{"formula": "Hf0.75Zr0.25O2:Si (3.12 cat%) in the monoclinic P21/c phase", "case": "stress-free, one quasi-random Hf23Zr8SiO64 cell", "xc": "r2SCAN+rVV10", "average Born effective charge of Si [e]": 4.33, "average Born effective charge of Hf [e]": 5.13, "average Born effective charge of Zr [e]": 5.23, "average Born effective charge of O [e]": -2.57}